Calculated properties

## Ga₂AlSb₃ (space group P3m1), Zn_Ga (site 1 of 2), 12.5% Zn
PBE results
lattice parameter a: 4.385 Å
lattice constant c: 10.78 Å
doped-site bond distance d_avg, averaged over the 4 nearest neighbours: 2.655 Å
relative change in mean atomic volume: -0.558 %

## TiBi₂AlO₆(112̄0) (space group R3̄), 8.3 Å film
r²SCAN results
average DOS within approximately ±0.2 eV of the Fermi level: 0.166 states/eV per atom

## cadmium hafnate(001) (space group C2/m), 21.2 Å film
r²SCAN results
electron affinity (EA): 3.39 eV

## IrPtAl₃(112̄0) (space group P3m1), 6.3 Å film
WC results
average DOS within approximately ±0.2 eV of the Fermi level: 0.450 states/eV per atom

## gallium(III) arsenide (space group P3̄m1), v_As⁰, 36-atom cell
rev-vdW-DF2 results
average DOS within approximately ±0.4 eV of the Fermi level: 0.443 states/eV per atom

## stannous oxide, N_O in a sheet, 1 in 18
PBEsol results
vacuum work function: 5.00 eV

## Hf3ZrS8 (space group P2/m)
HSE06@PBE results
calculated electronic band gap: 1.69 eV

## delafossite CuInO2 (space group R-3m), Sn substituting for In, 14.3% Sn
PBEsol results
lattice parameter a: 3.317 Å
lattice constant c: 17.39 Å
doped-site bond distance d_avg, averaged over the 6 nearest neighbours: 2.120 Å
relative change in mean atomic volume: 0.927 %

## ScHf2C3 (space group P-3m1), (10-10) surface, 5.7 Å film
PBEsol results
vacuum work function: 3.88 eV

## zinc blende aluminum antimonide(110), 11.0 Å film
PBEsol results
electron affinity (EA): 4.34 eV
measured: electron affinity 3.65 eV (single crystal, (110) face, photoelectric threshold minus gap)

## hexagonal rhenium diboride
AM05 results
average DOS within approximately ±0.2 eV of the Fermi level: 0.210 states/eV per atom

## TiW2SnS8 (space group C2/m)
r²SCAN results
enthalpy of formation: -0.76 eV atom⁻¹

## CdCl2 (space group P-4m2), sheet, 2 layers
PBEsol+D3(BJ) results
electron affinity (EA): 4.23 eV

## Pt₅ZnP (space group P4/mmm)
PBE results
remark: doubtful
average DOS within approximately ±0.4 eV of the Fermi level: 0.407 states/eV per atom

## chromium antimony trisulfide (space group P3m1), nanosheet, 1 layer
LDA results
average DOS within approximately ±0.2 eV of the Fermi level: 0.480 states/eV per atom
spin polarisation in the vicinity of the Fermi level: 87.28 %
maximum site-projected spin moment: 2.869 μB

## Ta2O5 (space group Pbam)
PBE results
enthalpy of formation: -2.80 eV atom⁻¹
measured: Ta2O5 (phase not stated): formation enthalpy -489 kcal/mol (298 K)